{"compound": "InP (indium monophosphide)", "system": "Si–O defect pair (Si(In)–O(P)), charge +1, spin 1/2, about Cs symmetry, nucleus: In with 3 P at 2.54 to 2.56 Å, with the most spin, mean of 2 alike", "method": "PBEsol on HSE06 geometries", "remark": "this charge is never the stable one; the isotropic part lacks core polarization", "¹¹⁵In isotropic hyperfine constant [MHz]": 788, "b(¹¹⁵In) (A∥ = a + 2b) [MHz]": 60.6}
{"compound": "bixbyite In2O3", "space_group": "Ia-3", "system": "Tc on In's site, charge +2, spin 1, on the In site with 6 O at a mean 2.19 Å, about C2 symmetry, nucleus: In with 6 O at 2.10 to 2.37 Å, 3.41 Å from the atom with the most spin, mean of 2 alike", "method": "HSE", "remark": "the isotropic part lacks core polarization", "¹¹⁵In isotropic hyperfine constant [MHz]": 40.1, "b(¹¹⁵In) (A∥ = a + 2b) [MHz]": 1.48}
{"compound": "InGaZnO4 (indium gallium zinc oxide)", "space_group": "P2/m", "system": "Re-for-Ga substitution (Re(Ga)), Ga and Zn ordered in rows, charge +1, spin 3/2, about C1 symmetry, nucleus: In with 6 O at 2.13 to 2.25 Å, 3.7 Å from the atom with the most spin", "method": "r²SCAN on HSE06 geometries", "remark": "the isotropic part lacks core polarization", "¹¹⁵In isotropic hyperfine constant [MHz]": 40.2, "b(¹¹⁵In) (A∥ = a + 2b) [MHz]": 1.52}
{"compound": "wurtzite GaN", "space_group": "P63mc", "system": "Be on Ga's site next to In on Ga's site, charge 0, spin 1/2, about C1 symmetry, nucleus: In with 4 N at 2.10 to 2.12 Å, part of the defect, 3.82 Å from the atom with the most spin", "method": "DD-PBE0 on HSE06 geometries", "remark": "the isotropic part lacks core polarization", "¹¹⁵In isotropic hyperfine constant [MHz]": -3.75, "b(¹¹⁵In) (A∥ = a + 2b) [MHz]": 0.31}